- tetragonal zinc silicate (space group I-42d, no. 122), neutral point defect v_{Zn}, supercell size: 28 atoms: WC (remark: doubtful) net μ_spin per cell 2 μB
- tetragonal niobium phosphide (space group I4₁md, no. 109), (110) slab, 4.7 Å thick layer: PBEsol (remark: doubtful: it includes the strain energy of another functional's geometry) specific surface energy 2.30 J m-2
- monoclinic InAlSe₂Te (space group Cm, no. 8), nanosheet, 1-layer: PBE+D3(BJ) near-Fermi-level density of states (DOS, window half-width ≈ 0.2 eV) 0.118 states/eV per atom
- In2Sb2SeTe5 (space group Cm): PBEsol+D3(BJ) (remark: doubtful) near-Fermi-level density of states (DOS, window half-width ≈ 0.4 eV) 0.275 states/eV per atom
- SrCu2Sb2 (space group P4/nmm), (100) surface, 4.5 Å film: optB88-vdW near-Fermi-level density of states (DOS, window half-width ≈ 0.2 eV) 0.428 states/eV per atom
- trigonal MgCdHgTe₃ (space group P3m1, no. 156), point defect Cl_{Te} (next to 4 Mg), substitution level 1/24: PBEsol length of lattice vector a 4.586 angstrom, c-axis length 22.27 angstrom, average nearest-neighbor distance at the 4-coordinate dopant site 2.982 angstrom, relative change in mean atomic volume -1.006 %
- WTe2, neutral Te-on-W antisite in a sheet, 36-atom cell: PBEsol electron affinity (EA) 4.43 eV
- orthorhombic TaWSi₄ (space group Cmmm, no. 65), (010) slab, 15.9 Å thick layer: revPBE (remark: doubtful: it includes the strain energy of another functional's geometry) specific surface energy 2.13 J m-2
- monoclinic Mg₂ZnO₃ (space group C2/m, no. 12), (001) slab, 17.0 Å thick layer: vdW-DF-C09 ionization potential 5.52 eV
- rhombohedral Li₂TaNbO₆ (space group R-3, no. 148): SevenNet-0 (machine-learned potential) GH 81.19 GPa, Young's modulus E in the Hill approximation 200.5 GPa, maximum phonon frequency at Γ (simulation cell) 858.8 1/cm, Poisson's ratio (Hill) 0.235, isotropic aggregate VP 6.361 km/s, vt (polycrystal) 3.744 km/s
- TiPt3, (111) film, about 9 Å thick: rVV10 WF 5.44 eV
- tetragonal yttrium orthovanadate (space group I4₁/amd, no. 141), neutral point defect Va_{V}, supercell size: 36 atoms: PBEsol+U net μ_spin per cell 1 μB, maximum local spin moment 0.377 μB